Calculated properties

Compound & Space group & Case & Theory & Remark & Result & experiment \\
\hline
AgNi$_2$VS$_4$ & P-42m & - & DFT-PBEsol & - & formation enthalpy -0.57 eV atom⁻¹ & - \\
Hf$_2$TaMn$_3$ & R-3m & - & DFT-PBEsol & - & formation enthalpy -0.22 eV atom⁻¹ & - \\
As$_{10}$Te$_3$ & R-3m & - & rev-vdW-DF2 & - & formation enthalpy 0.02 eV atom⁻¹ & - \\
VNi7 & Fm-3m & - & PBEsol+SOC & - & magnetization M 0.17 μ_B/atom & - \\
Pb$_2$SnHg$_2$Se$_5$ & R3m & - & DFT-r2SCAN & - & formation enthalpy -0.40 eV atom⁻¹ & - \\
Ga$_4$P$_2$AsSb & P3m1 & +3% biaxial strain in the (0001) plane, other dimensions held & LAK & - & calculated band-gap energy 0.00 eV & - \\
Mg$_2$Au$_2$AsSb & P3m1 & - & DFT-PBEsol & - & mean atomic volume 20.7 Å^3/atom & - \\
Mn$_3$FeZn$_{12}$ & Im-3m & - & N12 & - & magnetization M 0.45 μ_B/atom & - \\
Ga$_5$As$_2$Sb$_3$ & I-4m2 & +2.4% uniaxial strain along [110], other dimensions held & evGW0@r²SCAN & - & calculated band-gap energy 0.74 eV & - \\
GaAs & P6$_3$/mmc & on the lattice of AlAs & DFT-PBEsol & - & bulk modulus B$_0$ 103 GPa & unstrained GaAs (cubic, F-43m): bulk modulus = 75 GPa \\
NbMnCoPt & Pmmm & - & RPA@PBEsol & doubtful: it includes the strain energy of another functional's geometry & formation enthalpy -0.32 eV atom⁻¹ & - \\
Co$_3$NiAl$_2$ & Cm & +1.6% biaxial strain in the (100) plane & DFT-HSE06 & - & density of electronic states g(E) within roughly 0.2 eV on either side of the Fermi level 0.256 states/eV per atom; DOS spin polarization near E$_F$ -15.78 %; maximum site-projected spin moment 1.791 μ_B & - \\
MgSnZnSe$_3$ & P3m1 & - & TM & doubtful: the cell isn't fully relaxed & formation enthalpy -0.69 eV atom⁻¹ & - \\
B$_7$NP$_6$ & I-4m2 & +3% biaxial strain in the (001) plane & DFT-PBEsol & - & harmonic average of the effective mass of holes over crystal directions 0.335 m_e; elastic strain energy 22.90 meV per atom; mean biaxial stress (tension positive) 11.06 GPa & - \\
Ti4ZnRh & P4/nmm & at 4 GPa & BLYP & - & density of electronic states g(E) within roughly 0.4 eV on either side of the Fermi level 0.775 states/eV per atom & - \\
C$_{12}$H$_{10}$Cl$_2$CdN$_2$O$_4$ & P-1 & - & DD-RSH-CAM & - & calculated band-gap energy 6.03 eV & - \\
ZnMn$_2$TiO$_6$ & R3 & - & DFT-r2SCAN & - & effective mass of electrons 2.20 m_e & - \\
YCo$_2$Zn & Pmma & - & DFT-PBEsol & - & mean atomic volume 15.5 Å^3/atom & - \\
Hf$_2$Ir$_2$Co$_2$InGa & P-4m2 & -2% biaxial strain in the (001) plane & PBEsol+DMFT & - & largest long-lived d-shell local moment in the paramagnetic state 0.629 μ_B; highest instantaneous on-site magnetic moment of the d electrons 1.489 μ_B; m*/m$_{band}$ 1.940 & - \\
W$_2$Fe$_3$P & P6$_3$/mmc & - & GAM & doubtful: it includes the strain energy of another functional's geometry & formation enthalpy -0.17 eV atom⁻¹ & - \\
Hg2CuTi-type Mn$_2$CoGe & - & - & SevenNet-0 (machine-learned potential) & - & mean atomic volume 11.8 Å^3/atom & - \\
MgZnW$_2$O$_8$ & P2 & - & rSCAN & doubtful & harmonic average of the effective mass of holes over crystal directions 2.299 m_e & - \\
Y$_4$Hf$_3$Ge$_3$O$_{18}$ & Cm & - & MACE-MPA-0 (machine-learned potential) & - & formation enthalpy -2.99 eV atom⁻¹ & - \\
CoNiHf3Si4 & Cm & - & DFT-r2SCAN & - & formation enthalpy -0.75 eV atom⁻¹ & - \\